First-principles data

1. AgPuTeSe (space group #12): HSE06 calculated bandgap 1.7 eV
2. La7FeBr12 (space group R-3): r2SCAN+rVV10 principal EFG component V_zz at the Fe site -2.97 ×10²¹ V/m², asymmetry parameter η of the Fe EFG tensor 0.04